First-principles data

At the the Wannier-Mott model (on r²SCAN's masses and permittivity) level, CsCu3O2 (#164) shows a radius of the exciton by the Wannier-Mott model of 2.8 Å and a binding energy of the exciton by the Wannier-Mott model of 0.649 eV. According to vdW-DF3-opt2, AgH3Li4 (#166) has a volume of 10.1 Å³ per atom.